First-principles data

| formula | system | functional | remark | result |
|---|---|---|---|---|
| amorphous In-Ga-Zn-O (In:Ga:Zn = 2:1:1) | O atom (bonded to 2 Ga and 1 Zn; 3.43 Å from the defect) at interstitial H (charge +1; as a hydroxyl; nearest metals Ga at 2.4 Å, Ga at 2.6 Å, Ga at 2.8 Å, In at 3.1 Å and Zn at 3.1 Å) | r2SCAN | such values missed their lab check; a learned potential made the glass | C_Q(¹⁷O) -4.65 MHz; EFG asymmetry parameter η 0.29 |
| amorphous In-Ga-Zn-O (In:Ga:Zn = 1:4:1) | O atom (bonded to 3 Ga; 2.68 Å from the defect) at an O vacancy (charge 0; the missing O was bonded to 2 Ga and 1 Zn; nearest metals Ga at 1.5 Å, Ga at 1.6 Å, Zn at 2.7 Å, Ga at 3.0 Å and Ga at 3.5 Å) | r2SCAN | such values missed their lab check; a learned potential made the glass | C_Q(¹⁷O) 5.40 MHz; EFG asymmetry parameter η 0.18 |
| amorphous indium gallium oxide with an atomic In:Ga ratio of 1:1 | O atom (bonded to 1 In and 2 Ga; 2.53 Å from the defect) at an O vacancy holding one H (charge -1; as H on metal; the missing O was bonded to 3 In and 1 Ga; nearest metals In at 1.6 Å, Ga at 1.7 Å, In at 2.4 Å, In at 2.4 Å and Ga at 3.6 Å) | HSE06 on r²SCAN geometries | such values missed their lab check; a learned potential made the glass; metals trap two of the electrons, and in HSE06 such forms are almost never as stable as charge +1 | C_Q(¹⁷O) 4.83 MHz |
| amorphous gallium zinc oxide with an atomic Ga:Zn ratio of 5:1 | O atom (bonded to 3 Ga; 3.81 Å from the defect) at an O vacancy (charge 0; the missing O was bonded to 3 Ga; nearest metals Ga at 1.5 Å, Ga at 1.7 Å, Ga at 2.9 Å, Ga at 3.0 Å and Zn at 3.5 Å) | r2SCAN | such values missed their lab check; a learned potential made the glass | C_Q(¹⁷O) 5.23 MHz; EFG asymmetry parameter η 0.32 |